formula  space group  functional  remark  result
ordered HgS0.2Se0.8  R3m  HISS  -  calculated smallest direct gap 0.211 eV
CrSbF6  R-3  PBEsol0  without LO-TO splitting  highest zone-center phonon 607 cm-1
Au3Nb2  Fmmm  GGA-PBEsol  -  density of states within about 0.4 eV of the Fermi level 0.723 states/eV per atom
ordered Hf0.5Ti0.5Au  P4mm  PBEsol+SOC  doubtful: it includes the strain energy of another functional's geometry  formation energy -0.5 eV/atom
Pt6In2N  Fm-3m  r²SCAN  -  formation energy 0.0 eV/atom
Al4InBSb6  P3m1  GGA-PBEsol  -  bulk modulus 55 GPa
Nb3HfC4  Cmmm  HSE  -  calculated band gap 0.0 eV
Lu3S4  C2/m  r2SCAN+SOC  -  density of states within about 0.4 eV of the Fermi level 0.228 states/eV per atom